Calculated properties

According to HSE06, Sb2Te2SeS (P-1) (remark: doubtful: this method may have relaxed the cell to another structure than the given one) has a volume of 32.4 Å^3/atom.
According to r²SCAN, VMo (Pm-3m) has a volume of 14.3 Å^3/atom.
At the LDA level, Zn2Mg2S3Se (Pmm2) shows a volume of 21.4 Å^3/atom.
At the PET-OMat-S (machine-learned potential) level, Ga4N2PSb (Amm2) shows a volume of 17.8 Å^3/atom.